GdPd2Ge2 in I4/mmm by PBE => formation energy per atom -0.80 eV per atom
monoclinic Cl₅CuRb₃ in C2/c, #15 by r2SCAN+rVV10 => formation energy per atom -1.77 eV per atom
orthorhombic MgMo₂O₆Ti in Imm2, #44 by r2SCAN+U => formation energy per atom -2.40 eV per atom
antifluorite sodium polonide by r2SCAN+rVV10 => formation energy per atom -0.94 eV per atom
monoclinic As₃Cs₆In in P2₁/m, #11 by PBE => formation energy per atom -0.39 eV per atom
Ac2BiAs in Fd-3m by r2SCAN+rVV10 => formation energy per atom -1.51 eV per atom
TiV3 in Fm-3m by PBE => formation energy per atom 0.07 eV per atom
rhombohedral LaNi₂O₆Y in R3, #146 by r2SCAN+U => formation energy per atom -2.46 eV per atom
trigonal Mn₅O₁₆Pb₃V₂ in P-3m1, #164 by r2SCAN+U => formation energy per atom -2.00 eV per atom
monoclinic Cr₂O₇Sc₂ in C2/m, #12 by r2SCAN+U => formation energy per atom -2.86 eV per atom
post-perovskite magnesium metasilicate by r2SCAN0 => formation energy per atom -2.89 eV per atom; vs observed: MgSiO3 (enstatite, Pbca): formation enthalpy = -3.2129 eV/atom (298 K)
orthorhombic InTaO₄ (indium tantalate) in P2₁2₁2, #18 by r2SCAN => formation energy per atom -2.56 eV per atom
rhombohedral AgC₃Rb₂ in R3m, #160 by r2SCAN => formation energy per atom 0.30 eV per atom
orthorhombic Pt₃Si₅Y₂ in Ibam, #72 by r2SCAN => formation energy per atom -1.02 eV per atom
monoclinic Ba₂CrO₄ in C2/m, #12 by r2SCAN+U => formation energy per atom -2.75 eV per atom
rhombohedral F₆LaV in R-3, #148 by r2SCAN+rVV10 => formation energy per atom -3.88 eV per atom
tetragonal BaBiF₅ in P4/nmm, #129 by r2SCAN => formation energy per atom -3.31 eV per atom
LuCoO3 perovskite in Pnma by PBE => formation energy per atom -2.24 eV per atom
trigonal CdCl₂P₄Si₄ in P312, #149 by r2SCAN+rVV10 => formation energy per atom -0.50 eV per atom
ZrNb2B6 in P6/mmm by PBE => formation energy per atom -0.82 eV per atom
V3RuP4 in Pmna by r2SCAN => formation energy per atom -0.80 eV per atom
monoclinic CuINa₂O₆ in P2₁/c, #14 by r2SCAN => formation energy per atom -0.87 eV per atom
orthorhombic Cu₃NaO₂ in Ibam, #72 by r2SCAN => formation energy per atom -0.77 eV per atom
orthorhombic In₂Se₄Sr in Cccm, #66 by r2SCAN => formation energy per atom -1.21 eV per atom